DFT results

With PET-MAD-S 1.6 (machine-learned potential), we obtain for Sr4CaZn in P4/mmm, No. 123 a C44 of 12.75 GPa, a Voigt-Reuss-Hill Poisson ratio ν_VRH of 0.188, a polycrystalline P-wave velocity of 3.190 km s⁻¹, a transverse elastic wave velocity in the polycrystal of 1.977 km s⁻¹ and a Debye temperature from elastic constants of 183.3 K. With r2SCAN, we obtain for AuPO4 in I-4, No. 82 a C44 of 34.79 GPa, a Voigt-Reuss-Hill Poisson ratio ν_VRH of 0.209, a polycrystalline P-wave velocity of 4.520 km s⁻¹, a transverse elastic wave velocity in the polycrystal of 2.742 km s⁻¹ and a Debye temperature from elastic constants of 389.2 K.